{"compound": "ordered Hf0.5Zr0.5O2", "space_group": "#7", "system": "(Mg(Hf) + Va(O)) complex, polar orthorhombic phase, Hf and Zr in alternate (001) planes, charge -1, spin 1/2, on the O site with 2 Hf and 1 Zr at a mean 2.11 Å, about C1 symmetry, nucleus: Zr with 6 O at 2.02 to 2.23 Å, with the most spin", "method": "DD-PBE0 on HSE06 geometries", "remark": "the isotropic part is numerically unsure by about 3 MHz; the isotropic part lacks core polarization", "⁹¹Zr isotropic hyperfine coupling constant [MHz]": -88.3}